First-principles data

formula  space group  case  method  remark  result
Ag$_{2}$ScTlS$_{4}$  I$\bar{4}$, #82  -  DFT-PBEsol  -  harmonic average of the effective mass of holes over crystal directions 1.808 m_e
CoNiS3  R-3  -  DFT-PBEsol  without LO-TO splitting  highest-frequency Γ mode without LO–TO splitting 407 cm^-1
Sn$_{4}$C$_{2}$TeSe  P$\bar{6}$m2, #187  under an applied pressure of 9 GPa  DFT-HSE06  doubtful  DOS within ~0.2 eV of E$_{F}$ 0.273 states/eV per atom
Nb$_{4}$CoPtAl$_{6}$  P$\bar{3}$m1, #164  biaxially strained by -0.8% in the (0001) plane  DFT-r2SCAN  -  cell volume per atom 15.0 Å³/atom